Simulation summary

r²SCAN run on CuAu-I-type MnPt finished: heat of formation = -0.76 eV/atom
r²SCAN run on (110)-oriented Fe14CoSi surface (space group Cmmm, orthorhombic) finished: surface energy σ = 2.53 J m-2
HSE06 run on Cd2ZnSe2S (space group Cmc21, orthorhombic) finished: calculated minimum direct band gap = 2.02 eV, calculated electronic band gap E_g with SOC included = 1.94 eV
r²SCAN run on (0001)-oriented 6H-Ba4Ta2O9 surface (space group P63/m, hexagonal) finished: surface energy σ = 0.68 J m-2
HSE06 run on Li2BaGeSe4 (space group I-42m, tetragonal) finished: calculated bandgap energy = 2.27 eV; vs observed: band gap = 2.4 eV (tetragonal)
r²SCAN run on Zr5Sn4 (space group P63/mcm), (10-11) surface finished: E_vac − E_F = 3.91 eV
r²SCAN run on LiH3As2O7 (space group C2/m) finished: magnetic moment per atom = 0.00 Bohr magnetons per atom
r2SCAN+DMFT at 600 K with a fixed double counting run on orthorhombic TiNiSi (space group Pnma, orthorhombic) finished: magnetic-ion share of the DMFT DOS at the gap edge where that share is smaller (0 if gapless or if a wide band sets the gap) = 0.00 %